{"formula": "TiO2 (anatase, 16 f.u.) with Er on 1 of the Ti sites and 1 H in interstitial positions", "case": "lowest-energy configuration located, no residual stress, space group Pm, ideal anatase a ≤ b, single domain, 0 K, constant-strain (clamped) conditions", "xc": "PBEsol", "remark": "the same calculation in r2SCAN+rVV10 missed its lab check", "average static dielectric constant": 48.8, "static κ along the a axis": 60.4, "static relative permittivity along the b axis": 57.6, "total (ionic + electronic) dielectric constant in the c direction": 28.4}
{"formula": "Hf0.5Zr0.5O2:Y,P (6.25 and 6.25 cat%, respectively) in the monoclinic P21/c phase", "case": "relaxed lattice parameters and positions (zero stress), one Hf14Zr14Y2P2O64 SQS, no configurational averaging", "xc": "r2SCAN+rVV10", "mean static dielectric constant at fixed strain": 18.0, "smallest eigenvalue of the static εr tensor at zero strain change": 15.2, "intermediate principal component of the static permittivity tensor (clamped)": 17.6, "largest eigenvalue of the static dielectric tensor at fixed strain": 21.3}
{"formula": "monoclinic (P21/c) HfO2 with N on 1.56% of the anion sites and H on 1.56% of the anion sites", "case": "stress-free, Hf32O62NH cell", "xc": "LDA", "mean static dielectric constant at fixed strain": 17.4, "smallest eigenvalue of the static εr tensor at zero strain change": 14.4, "intermediate principal component of the static permittivity tensor (clamped)": 18.1, "largest eigenvalue of the static dielectric tensor at fixed strain": 19.6}
{"formula": "P21/c monoclinic phase of Hf0.25Zr0.75O2 with Ga dopants at 6.25% of cation sites and charge-neutralizing O vacancies at 1.56% of sites", "case": "relaxed lattice parameters and positions (zero stress), one Zr23Hf7Ga2O63 SQS, no configurational averaging", "xc": "HSE06", "mean static dielectric constant at fixed strain": 18.5, "smallest eigenvalue of the static εr tensor at zero strain change": 15.8, "intermediate principal component of the static permittivity tensor (clamped)": 19.0, "largest eigenvalue of the static dielectric tensor at fixed strain": 20.6}
{"formula": "polar orthorhombic (Pca21) Hf0.25Zr0.75O2 with Ti on 3.12% of the cation sites", "case": "stress-free, one quasi-random Zr24Hf7TiO64 cell", "xc": "LDA", "mean static dielectric constant at fixed strain": 24.7, "static relative permittivity εr along the long axis a at constant strain": 21.5, "b-axis static k value at fixed strain": 27.2, "clamped static relative permittivity along the polar axis c": 25.3}
{"formula": "NaCl-type ZnO with 1 Be substituted for Zn per 16 formula units", "case": "R3m symmetry, cell clamped at its zero-stress size and shape, pseudocubic a ≤ b ≤ c, single domain, T = 0 K", "xc": "r2SCAN+rVV10 with PBEsol's Born charges and ε∞", "remark": "this method missed its lab check", "average static dielectric constant": 21.9, "static κ along the a axis": 21.9, "static relative permittivity along the b axis": 21.9, "total (ionic + electronic) dielectric constant in the c direction": 21.9}
{"formula": "monoclinic (P21/c) HfO2 with Ho on 12.5% of the cation sites and compensating vacancies on 3.12% of the O sites", "case": "stress-free, one quasi-random Hf28Ho4O62 cell", "xc": "r2SCAN+rVV10", "mean static dielectric constant at fixed strain": 17.1, "smallest eigenvalue of the static εr tensor at zero strain change": 14.8, "intermediate principal component of the static permittivity tensor (clamped)": 17.5, "largest eigenvalue of the static dielectric tensor at fixed strain": 19.0}
{"formula": "monoclinic (P21/c) HfO2 with Al on 3.12% and Sc on 3.12% of cation sites and compensating vacancies on 1.56% of O sites", "case": "relaxed lattice parameters and positions (zero stress), one Hf30AlScO63 SQS, no configurational averaging", "xc": "PBEsol", "mean static dielectric constant at fixed strain": 18.5, "smallest eigenvalue of the static εr tensor at zero strain change": 15.6, "intermediate principal component of the static permittivity tensor (clamped)": 19.3, "largest eigenvalue of the static dielectric tensor at fixed strain": 20.4}
{"formula": "Sr-site co-substituted SrHfO3 perovskite (1 La + 1 Na, 8-f.u. cell)", "case": "lowest-energy config. found, stress = 0, SG Pm, pseudocubic a ≤ b ≤ c, single domain, 0 K, const. strain", "xc": "LDA", "remark": "the same calculation in r2SCAN+rVV10 missed its lab check", "average static dielectric constant": 28.3, "static κ along the a axis": 27.8, "static relative permittivity along the b axis": 28.4, "total (ionic + electronic) dielectric constant in the c direction": 28.7}
{"formula": "C-substituted o-HfO2 (Pca2₁, polar) with C on 3.12% of anion sites and compensating vacancies on 3.12% of O sites", "case": "Hf32C2O60 supercell, cell shape and volume relaxed to zero stress", "xc": "r2SCAN+rVV10", "mean static dielectric constant at fixed strain": 22.5, "static relative permittivity εr along the long axis a at constant strain": 19.6, "b-axis static k value at fixed strain": 24.1, "clamped static relative permittivity along the polar axis c": 23.8}
{"formula": "cation-codoped polar orthorhombic Hf0.5Zr0.5O2 containing Sc (6.25% of cation sites) and P (6.25% of cation sites)", "case": "relaxed lattice parameters and positions (zero stress), one Hf14Zr14Sc2P2O64 SQS, no configurational averaging", "xc": "HSE06", "mean static dielectric constant at fixed strain": 29.9, "static relative permittivity εr along the long axis a at constant strain": 32.4, "b-axis static k value at fixed strain": 29.8, "clamped static relative permittivity along the polar axis c": 27.6}
{"formula": "charge-compensated Al-doped tetragonal Hf0.25Zr0.75O2 (P42/nmc) with Al on 12.5% of cation sites and vacancies on 3.12% of O sites", "case": "relaxed lattice parameters and positions (zero stress), one Zr21Hf7Al4O62 SQS, no configurational averaging", "xc": "r²SCAN", "remark": "the same calculation in r2SCAN+rVV10 missed its lab check; the tetragonal cell is distorted, and is tetragonal only on average", "mean static dielectric constant at fixed strain": 26.7, "smallest eigenvalue of the static εr tensor at zero strain change": 21.7, "intermediate principal component of the static permittivity tensor (clamped)": 27.8, "largest eigenvalue of the static dielectric tensor at fixed strain": 30.5}
{"formula": "P21/c monoclinic phase of HfO2 with La dopants at 12.5% of cation sites and charge-neutralizing O vacancies at 3.12% of sites", "case": "lattice-matched to the polar phase's (001) plane under +2% biaxial strain, own minimum-energy orientation, cation disorder from a single Hf28La4O62 SQS", "xc": "LDA", "remark": "not checked against measurements", "mean static dielectric constant at fixed strain": 18.5, "out-of-plane static dielectric constant at constant strain, long and twofold axes lying in the film plane": 20.5, "tr(ε∞)/3": 4.91, "smallest eigenvalue of the static εr tensor at zero strain change": 16.1, "intermediate principal component of the static permittivity tensor (clamped)": 18.7, "largest eigenvalue of the static dielectric tensor at fixed strain": 20.6}
{"formula": "a (001) superlattice of rock-salt MgO and ZnO", "case": "3 and 1 cation planes in turn, stress-free, space group P4/mmm, pseudocubic axes a ≤ b, single domain at 0 K and fixed strain", "xc": "r2SCAN+rVV10 with PBEsol's Born charges and ε∞", "remark": "not checked against measurements; r2SCAN+rVV10 misses the rise in permittivity seen in real (Be,Mg)O films", "average static dielectric constant": 11.8, "ε⊥(ω = 0) normal to the layers": 11.5, "static κ along the a axis": 11.9, "static relative permittivity along the b axis": 11.9, "total (ionic + electronic) dielectric constant in the c direction": 11.5}
{"formula": "Sn-doped polar orthorhombic HfO2 (Pca2₁) with Sn on 6.25% of cation sites", "case": "(001) film, equibiaxial strain 0%, one SQS realization, cell contents Hf30Sn2O64", "xc": "r²SCAN", "remark": "not checked against measurements", "mean static dielectric constant at fixed strain": 21.7, "out-of-plane static relative permittivity of the film, strain-clamped": 22.9, "tr(ε∞)/3": 4.70, "static relative permittivity εr along the long axis a at constant strain": 18.8, "b-axis static k value at fixed strain": 23.5, "clamped static relative permittivity along the polar axis c": 22.9}
{"formula": "anatase TiO2:Nd,F (1 Nd replacing Ti, 1 F replacing O, 16-formula-unit cell)", "case": "space group P1, lowest-energy configuration sampled, fully relaxed at zero pressure, a ≤ b in the parent anatase frame, single domain, strain held fixed, 0 K", "xc": "r2SCAN+rVV10 with PBEsol's Born charges and ε∞", "remark": "this method missed its lab check; the cell is polar, so this may be a frozen ferroelectric's response", "average static dielectric constant": 46.9, "static κ along the a axis": 49.1, "static relative permittivity along the b axis": 61.4, "total (ionic + electronic) dielectric constant in the c direction": 30.2}